Tm(OH)3 in R3c
functional: hybrid DFT (HSE06)
remark: 4f levels left out
theoretical energy band gap: 6.19 eV